Mg4PtSi2 (R-3m), Al substituting for Pt, 1 in 4; HSEsol; average DOS within approximately ±0.4 eV of the Fermi level 0.236 states/eV per atom
GaAl₂BP₄(112̄0) surface (P3m1, trigonal), 7.4 Å thick film; hybrid DFT (HSE06); theoretical Eg 2.16 eV
Rb₃Mn₂Br₇ (I4/mmm, tetragonal), neutral missing bromine atom (v_Br) (site 1 of 3), 24-atom simulation cell; hybrid DFT (HSE06) (remark: not the ground state; doubtful: the moment doesn't fit the electron count, so bands are partly filled on this k-mesh); theoretical largest gap near EF 2.760 eV; theoretical energy separation between the highest filled and lowest empty states 0.000 eV; net spin magnetization integrated over the cell 19.75 Bohr magnetons; max. atomic spin moment ms 4.540 Bohr magnetons
Sc₃Pd₇ (C2/m, monoclinic); HSE12s; average DOS within approximately ±0.2 eV of the Fermi level 0.262 states/eV per atom
PdCoNiRhO₆ (R3, rhombohedral); DFT (r2SCAN) (remark: doubtful: the gap is so narrow that the bands may be inverted); me* 1.76 m0
HfGe₂, slab cut parallel to the (100) plane, ca. 8 Å thick, outermost germanium exchanged for tin; optB88-vdW; vacuum work function 4.59 eV
Nb₂W₅ (R3̄m, rhombohedral); mBEEF; average DOS within approximately ±0.2 eV of the Fermi level 0.406 states/eV per atom
MnCr2O8, sheet; HSE12; EA 6.86 eV